Relaxed structures from a DFT study of these cases:
- an As vacancy with added H near the interface of Al2O3 on cation-terminated In0.5Ga0.5As(001)
- an As vacancy near the interface of Al2O3 on cation-terminated In0.5Ga0.5As(001)

They can include metastable forms and reference structures, such as a clean host or a free molecule. Learned potentials proposed many of the starting structures, and made any amorphous part.

A periodic cell (Al58As47Ga28H3In28O98, charge +1, net moment 1 μB), relaxed in HSE06:
262
Lattice="11.849 0 0 0 11.7451 0 0.4268 0.5867 31.418" pbc="T T T"
In 6.514 5.635 0.016
In 0.487 0.115 0.051
Ga 9.087 3.138 0.079
O 7.862 10.586 0.119
Ga 2.651 3.317 0.219
In 11.423 6.614 0.27
In 6.143 0.061 0.452
Ga 2.923 9.18 0.839
Ga 8.966 9.276 0.828
As 4.388 4.744 1.516
As 7.646 1.817 1.662
As 10.258 4.717 1.657
As 7.529 7.469 1.746
As 1.68 1.681 1.821
As 1.541 7.496 1.832
As 10.55 10.785 1.868
As 4.436 10.639 2.011
In 0.044 3.223 3.108
In 5.924 3.277 3.069
Ga 9.031 0.375 3.215
Ga 3.112 6.104 3.168
Ga 8.89 6.085 3.236
In 6.013 8.974 3.278
In 0.085 9.146 3.316
Ga 3.017 0.372 3.383
As 1.691 4.649 4.613
As 7.639 10.555 4.625
As 4.467 1.819 4.728
As 10.318 1.849 4.717
As 7.517 4.636 4.688
As 4.343 7.611 4.73
As 10.308 7.591 4.671
As 1.672 10.605 4.798
In 6.044 0.262 6.125
Ga 3.011 3.229 6.143
In 0.085 6.107 6.084
Ga 8.969 9.093 6.123
In 11.899 0.368 6.204
Ga 8.917 3.234 6.175
In 5.992 6.16 6.151
Ga 3.044 9.139 6.187
As 7.586 1.737 7.649
As 10.321 4.693 7.601
As 7.584 7.648 7.611
As 1.611 7.66 7.589
As 4.428 10.585 7.644
As 10.32 10.563 7.612
As 1.66 1.837 7.703
As 4.394 4.664 7.653
Ga 3.28 6.45 8.845
Ga 8.995 6.194 9.044
Ga 3.016 0.287 9.089
Ga 8.962 0.26 9.097
In 6.045 3.245 9.132
In 6.021 9.118 9.106
In 11.875 9.101 9.117
In 11.863 3.282 9.181
H 0.738 4.472 10.403
As 7.674 4.704 10.548
As 1.661 10.553 10.549
As 10.325 1.701 10.579
As 4.421 1.752 10.559
As 10.398 7.529 10.586
As 4.448 7.607 10.612
As 7.639 10.52 10.584
In 0.291 5.957 11.882
In 6.078 0.286 12.043
Ga 9.016 3.218 12.037
Ga 8.999 9.001 12.033
Ga 2.986 9.056 12.002
In 11.916 0.234 12.053
In 6.103 6.125 12.053
Ga 3.275 2.977 12.315
As 4.41 10.507 13.364
As 1.603 1.771 13.548
As 7.633 1.811 13.501
As 4.464 4.697 13.528
As 10.432 4.665 13.484
As 1.666 7.584 13.505
As 10.327 10.47 13.501
As 7.659 7.585 13.578
Ga 3.089 11.977 14.802
Ga 9.001 0.282 14.897
In 6.002 9.14 14.907
Ga 3.048 6.143 14.971
Ga 9.067 6.069 15.035
In 11.826 8.958 15.038
In 6.012 3.187 15.057
In 11.907 3.262 15.137
As 1.6 10.671 16.224
As 4.516 1.472 16.349
As 7.469 10.763 16.314
As 4.528 7.56 16.39
As 10.382 1.582 16.492
As 7.696 4.556 16.525
As 1.775 4.712 16.507
As 10.407 7.433 16.671
Ga 2.92 9.042 17.427
Ga 8.779 9.108 17.5
Ga 3.083 2.91 17.651
In 6.452 6.439 17.808
In 0.432 0.495 18.025
Ga 8.892 2.805 18.019
O 1.542 8.004 18.165
In 6.108 0.387 18.304
In 0.515 6.198 18.333
O 7.399 8.165 18.386
O 1.628 2.129 18.588
O 7.862 1.491 18.933
O 4.355 3.338 18.947
H 9.663 3.704 19.024
O 2.854 10.018 19.09
O 8.782 10.16 19.111
O 3.39 6.022 19.517
O 4.369 0.706 19.597
Al 1.386 8.993 19.599
O 5.768 10.267 19.666
O 0.746 4.625 19.768
Al 4.597 4.84 19.799
O 6.088 5.832 19.784
Al 7.256 9.298 19.759
O 11.541 9.347 19.846
O 11.671 11.775 19.938
Al 1.18 2.959 20.082
Al 10.221 10.642 20.133
Al 4.075 10.794 20.151
O 11.817 6.957 20.461
Al 4.412 2.25 20.586
Al 8.045 1.478 20.76
O 11.496 2.504 20.822
O 6.309 2.211 20.899
O 2.301 8.322 20.95
Al 3.128 6.813 21.003
O 9.604 0.487 21.115
O 2.635 2.935 21.089
O 7.226 8.208 21.187
Al 0.488 5.515 21.254
Al 11.043 8.341 21.337
O 4.786 4.024 21.379
Al 6.232 6.712 21.358
O 9.62 9.527 21.396
O 8.604 3.098 21.498
Al 11.454 0.849 21.634
O 3.226 10.624 21.793
Al 10.33 3.286 21.947
Al 6.747 3.688 21.913
O 7.38 11.935 21.927
O 2.152 5.663 21.991
O 4.586 6.927 21.98
O 4.344 1.192 22.171
O 10.991 4.91 22.236
O 1.283 0.927 22.383
Al 3.1 4.085 22.439
O 6.966 5.438 22.351
O 9.933 7.39 22.465
Al 8.53 8.548 22.489
O 0.376 9.044 22.521
Al 2.192 9.252 22.467
Al 6.022 1.09 22.62
Al 9.017 11.494 22.808
Al 2.906 12.11 22.817
O 10.901 11.431 23.011
O 11.044 2.314 23.248
O 6.564 2.693 23.358
Al 10.313 6.034 23.494
O 1.638 3.748 23.606
O 2.92 8.101 23.625
O 4.19 4.759 23.694
O 8.587 9.959 23.655
Al 1.073 2.061 23.788
Al 3.84 6.563 23.802
O 7.634 7.688 23.825
Al 11.842 10.219 23.808
O 8.88 1.16 23.955
Al 7.313 5.987 24.038
O 1.827 10.329 24.055
O 8.983 5.18 24.24
O 6.211 0.463 24.383
O 2.83 1.287 24.356
O 11.786 6.362 24.439
Al 7.375 1.775 24.599
Al 1.217 5.111 24.724
O 5.309 6.811 24.737
Al 10.343 1.689 24.91
Al 8.206 8.943 25.088
Al 2.434 8.977 25.085
O 12.12 1.464 25.234
Al 5.066 4.673 25.243
O 6.828 4.79 25.241
O 2.663 5.942 25.247
O 11.057 9.56 25.233
O 6.386 9.553 25.397
O 9.504 7.568 25.544
Al 8.563 4.148 25.713
Al 11.434 7.774 25.699
O 10.266 3.367 25.785
Al 3.722 1.479 25.882
Al 5.426 8.165 25.891
Al 6.111 11.234 25.865
O 4.644 3.047 25.967
O 7.867 2.524 26.058
O 1.277 8.318 26.203
O 3.757 8.765 26.206
O 9.78 0.509 26.286
O 1.061 4.317 26.308
O 4.611 11.83 26.545
O 8.625 9.705 26.682
Al 10.317 10.513 26.691
Al 0.766 1.061 26.839
O 4.554 5.374 26.907
Al 2.643 5.118 27.014
Al 9.401 6.662 27.049
O 2.42 1.5 27.12
Al 11.447 3.677 27.088
O 11.164 6.582 27.051
O 6.594 7.482 27.085
O 12.122 11.189 27.058
O 6.977 12.062 27.217
O 8.743 5.056 27.252
Al 8.487 1.294 27.373
Al 2.628 8.107 27.586
Al 4.873 3.683 27.732
O 11.58 2.083 27.875
O 1.946 6.466 27.978
Al 7.659 8.846 28.024
Al 5.618 6.345 28.125
O 3.122 3.825 28.206
O 10.849 9.466 28.208
Al 12.136 6.219 28.443
O 4.189 7.578 28.4
Al 5.435 12.14 28.35
O 4.931 2.118 28.475
O 8.802 2.685 28.532
O 6.282 4.631 28.473
O 8.888 7.474 28.461
O 6.096 9.714 28.451
Al 0.39 10.426 28.608
Al 3.101 1.973 28.75
Al 8.022 4.235 28.715
O 11.768 4.509 28.681
O 1.986 9.542 28.676
O 9.249 12.075 28.836
O 3.735 11.921 29.139
Al 10.59 1.409 29.225
Al 10.015 8.485 29.448
Al 5.216 8.574 29.422
O 8.469 9.517 29.504
O 11.467 7.198 29.679
Al 3.05 10.489 29.745
O 11.777 11.78 29.717
O 6.187 7.115 29.754
Al 8.073 11.166 29.77
O 6.525 12.047 29.835
O 1.74 2.146 29.92
Al 0.643 3.542 30.009
O 8.315 4.756 30.441
O 10.893 2.688 30.561
O 4.196 9.391 30.576
H 4.147 3.273 30.687
O 1.48 4.653 31.068
O 10.45 8.795 31.182
O 2.162 10.794 31.232
